Computed values

According to PBE+D3(BJ), HfCl4 in P2/c has a formation energy of -1.95 eV per atom. Experimentally, it has a formation enthalpy of -237 kcal/mol (298 K).
At the rSCAN level, a two-dimensional structure of PtO$_{2}$ (remark: doubtful: it includes the strain energy of another functional's geometry) shows a formation energy of -0.53 eV per atom.
At the LDA level, a two-dimensional structure of MoTe$_{2}$ shows a formation energy of -0.26 eV per atom.
According to PBEsol, Al$_{2}$YSiGe in P$\bar{3}$m1, #164 (superlattice, 2/2 stacking) has a formation energy of -0.43 eV per atom.
At the r2SCAN level, PtK$_{2}$SeS in Pmmm, #47 (superlattice, 1/1 stacking) (remark: doubtful: it includes the strain energy of another functional's geometry) shows a formation energy of -1.08 eV per atom.
At the WC level, VScSi$_{2}$ in Pmn2$_{1}$, #31 shows a formation energy of -0.66 eV per atom.
At the r2SCAN level, NiCoCrTiSb$_{2}$ in R3m, #160 (superlattice, 1/1 stacking) (remark: doubtful: it includes the strain energy of another functional's geometry) shows a formation energy of -0.35 eV per atom.
According to PBE, Nb2GaC MAX phase in P63/mmc has a formation energy of -0.61 eV per atom.
According to PBE+D3(BJ), a two-dimensional structure of BiSbSe$_{3}$ has a formation energy of -0.26 eV per atom.
According to PBE, TiZrSiGe in Pm, #6 has a formation energy of -0.77 eV per atom.
At the PET-OMat-S (machine-learned potential) level, a two-dimensional structure of NbSe$_{2}$ (remark: doubtful: it includes the strain energy of another functional's geometry) shows a formation energy of -0.84 eV per atom.
At the PBE level, NbTaAsP in Imm2, #44 shows a formation energy of -0.77 eV per atom.
At the PBE+D3(BJ) level, a two-dimensional structure of TaSSe shows a formation energy of -0.87 eV per atom.
According to PBEsol, TaNbC2 in Pmm2 has a formation energy of -0.23 eV per atom.
According to revPBE, RuPtNi2Ge4 in Pm has a formation energy of -0.26 eV per atom.
At the PET-OMAD-S (machine-learned potential) level, HfZrTi2Si2Ge2 in Pm (2 + 2 superlattice) shows a formation energy of -0.82 eV per atom.
According to r2SCAN, a two-dimensional structure of TaS$_{2}$ (remark: doubtful: it includes the strain energy of another functional's geometry) has a formation energy of -1.21 eV per atom.
At the PET-OMat-S (machine-learned potential) level, Ga$_{2}$InAlSb$_{4}$ in Pm, #6 (superlattice, 3/3 stacking) shows a formation energy of -0.12 eV per atom.
At the PBE level, Cd$_{2}$K$_{2}$PSb in P3m1, #156 shows a formation energy of -0.29 eV per atom.
At the MACE-MPA-0 (machine-learned potential) level, PbSnP$_{2}$ in P2/c, #13 (superlattice, 2/2 stacking) shows a formation energy of 0.04 eV per atom.
According to SevenNet-l3i5 (machine-learned potential), Sc2TaNbRu2Fe2 in P4mm (1 + 1 superlattice) has a formation energy of -0.36 eV per atom.
At the LDA level, half-Heusler TiNiSn in F-43m (remark: doubtful: it includes the strain energy of another functional's geometry) shows a formation energy of -0.59 eV per atom.
According to PBE, TiZrN2 in C2/m has a formation energy of -1.67 eV per atom.
At the r2SCAN+D3(BJ) level, CaH$_{2}$ in Fm$\bar{3}$m, #225 shows a formation energy of -0.67 eV per atom. As measured, CaH2 (Pnma) has a formation enthalpy of -186.2 kJ/mol (298 K).